DFT results

Cd1 I3 Na1 (R$\bar{3}$, #148), +2% biaxial (0001) strain at constant perpendicular cell length by PBEsol+D3(BJ) → effective mass of electrons 0.27 m0
F8 Na3 Ta1 (C2/c, #15), pressurized to 8 GPa by evGW0+BSE → lowest direct exciton binding energy 3.254 eV, lowest bright exciton energy 8.206 eV, real part of the complex refractive index at 589 nm with excitonic effects 1.474